According to r2SCAN meta-GGA, chalcopyrite As2SiZn (+2.4% axial strain in the [001] direction) has a volume of 21.7 Å³ per atom. According to r2SCAN+D3(BJ), Br7Nb3Te [P3m1] has a formation energy of -1.25 eV per atom. At the Stillinger-Weber (force field) level, Hg5Se4Te4Zn3 [P3m1] (Cm configuration, 50% heteroatomic pairs) shows a lowest optical phonon at the zone centre (negative if imaginary) of 47.32 cm⁻¹. According to r2SCAN meta-GGA, LiRhSe2 [R-3m] has a volume of 18.3 Å³ per atom. At the r2SCAN meta-GGA level, As2Be2Ge2PSb [P1] (P1 configuration, 58% heteroatomic pairs) shows a volume of 20.5 Å³ per atom. According to r2SCAN meta-GGA, Cr2FeO8Sr [P-3m1] (-2% axial strain in the [11-20] direction) has a volume of 14.2 Å³ per atom. According to GGA-PBEsol, Hg2SeTe2Zn [P3m1] (at 2 GPa) (remark: doubtful) has an extinction coefficient at 589 nm of 1.409. At the HSE06 hybrid DFT level, CoPdZrSi2 [F222] (I-4m2 order) shows a calculated band gap of 0.00 eV.